a-SiCN:H with 39 at.% H (modeled as Si36N22C28H54), reaction Si-N + NH3 → Si-NH2 + H-N of one molecule with one Si-N bond, single representative site, Si-N length 1.72 Å, attacked Si coordination 3 N + 1 C, leaving N coordination 1 H + 2 Si, angles at N of 118 and 128 deg to the bond / PBE0-D3(BJ) on r²SCAN+rVV10 geometries (remark: the glass is a bond-switching model; the highest of 2 saddles) / computed supercell bandgap at the Γ point in the transition state: 4.89 eV
non-crystalline SiBCN with 8 atom % H (represented by Si28B24N54C8H10), reaction Si-N + H2O → Si-OH + H-N of one molecule with one Si-N bond, single representative site, Si-N length 1.72 Å, attacked Si coordination 3 N + 1 C, leaving N coordination 1 B + 2 Si, angles at N of 108 and 117 deg to the bond / PBE0-D3(BJ) on r²SCAN+rVV10 geometries (remark: the glass is a bond-switching model; this glass's gap and easiest reactions may be those of defects) / computed HOMO–LUMO gap at Γ of the initial molecule-free cell: 3.82 eV / computed zone-centre energy gap of the cell before the neighbouring molecule reacts: 3.89 eV